Calculated properties

Zr8Ge7OsO32 (space group #82) | DFT (r2SCAN) | mass density: 6.36 g/cm^3 | cohesive energy: 6.28 eV per atom
Ni3(AsO4)2 (space group #64) | DFT (r2SCAN) | mass density: 5.56 g/cm^3 | energy above the convex hull of competing phases: -26 meV per atom | cohesive energy: 4.58 eV per atom [lab value: Ni3(AsO4)2 (xanthiosite, P21/c): density = 5.37 g/cm³ (measured specific gravity)]
Ba7Fe7F34 (barium iron fluoride) (space group #12) | r²SCAN+U | mass density: 4.54 g/cm^3 | energy above the convex hull of competing phases: -4 meV per atom
LaIr3 (space group R-3m) | DFT (r2SCAN) | mass density: 16.02 g/cm^3 | energy above the convex hull of competing phases: 4 meV per atom | cohesive energy: 6.91 eV per atom | density of states at the Fermi energy: 0.81 per eV per atom
La3Pd4 intermetallic (space group #148) | DFT-PBEsol | mass density: 8.88 g/cm^3 | energy above the convex hull of competing phases: 7 meV per atom | density of states at the Fermi energy: 0.61 per eV per atom
K2TeO4 (space group #14) | DFT (r2SCAN) | mass density: 3.28 g/cm^3 | energy above the convex hull of competing phases: 50 meV per atom | cohesive energy: 3.70 eV per atom
Sr2VO4 (space group P-1) | r²SCAN+U | mass density: 5.21 g/cm^3
Ta5Si3B (space group P63/mcm) | DFT (r2SCAN) | mass density: 12.69 g/cm^3 | cohesive energy: 7.34 eV per atom | density of states at the Fermi energy: 0.393 per eV per atom
Nb3Ir5 intermetallic (space group #65) | DFT (r2SCAN) | mass density: 16.68 g/cm^3 | energy above the convex hull of competing phases: 58 meV per atom | cohesive energy: 7.44 eV per atom | density of states at the Fermi energy: 0.62 per eV per atom
AlGeTe3 (space group #162) | r²SCAN+D4 | mass density: 5.32 g/cm^3 | energy above the convex hull of competing phases: -1 meV per atom
HfTa3C4 (hafnium tantalum carbide) (space group #166) | DFT (r2SCAN) | mass density: 14.00 g/cm^3 | energy above the convex hull of competing phases: 2 meV per atom | cohesive energy: 8.39 eV per atom | density of states at the Fermi energy: 0.27 per eV per atom
ScFe3Si2 (scandium iron silicide) (space group #59) | DFT (r2SCAN) | mass density: 5.50 g/cm^3 | energy above the convex hull of competing phases: 38 meV per atom | cohesive energy: 5.00 eV per atom | density of states at the Fermi energy: 0.46 per eV per atom
Ca3PdN (calcium palladium nitride) (space group #221) | DFT (r2SCAN) | mass density: 3.67 g/cm^3 | energy above the convex hull of competing phases: 58 meV per atom | cohesive energy: 3.78 eV per atom | density of states at the Fermi energy: 0.47 per eV per atom
Ga2SeO6 (space group P42/mnm) | r²SCAN+rVV10 | mass density: 6.08 g/cm^3 | energy above the convex hull of competing phases: 31 meV per atom | cohesive energy: 4.32 eV per atom
CuGaTeSe (space group I212121) | r²SCAN+rVV10 | mass density: 5.84 g/cm^3 | energy above the convex hull of competing phases: 24 meV per atom | cohesive energy: 3.51 eV per atom
Sr2GdMoO6 (strontium gadolinium molybdenum oxide) (space group #14) | r²SCAN+U | mass density: 6.14 g/cm^3 | energy above the convex hull of competing phases: 10 meV per atom